First-principles data

crystal & symmetry & theory & average volume per atom [Å^3/atom] \\
\hline
BGaN2 & P-4m2 & PET-OMAD-S+D3(BJ) (machine-learned potential) & 8.2 \\
ClFe2P & P-4m2 & PET-OMat-S (machine-learned potential) & 15.2 \\